When AlCo4Fe2Nb (space group P4/mmm, no. 123) is calculated with r2SCAN meta-GGA, the ρ_calc is 7.88 g/cc, the atomization energy per atom is 5.00 eV atom⁻¹ and the Fermi-level density of states is 0.388 per eV per atom.
When K6Pr4Te5 (space group P-3m1) is calculated with r2SCAN meta-GGA, the ρ_calc is 3.32 g/cc, the signed distance to the hull of all other phases (positive above) is 62 meV/atom and the Fermi-level density of states is 0.52 per eV per atom.